Simulation summary

* pristine (001) facet of m-WO₃, recoil ejection of WO from the surface, outward-normal kick to WO (5× W-O surface bonds, W at −1.65 Å relative to the highest atom), 1.08 nm² cell area, 0 K, one trajectory, 13.67 eV recoil, fragment comprising the kicked atoms and ligands that remained bound to them, less any that dissociated: r2SCAN molecular dynamics (remark: may be off, as the trajectory didn't conserve energy well) rise of the leaving fragment at t = 179.51 fs 3.52 Å, rise of the leaving fragment at t = 218.5 fs 4.03 Å, rise of the leaving fragment at t = 260.5 fs 4.51 Å, rise of the leaving fragment at t = 311.5 fs 5.01 Å, rise of the leaving fragment at t = 356.5 fs 5.50 Å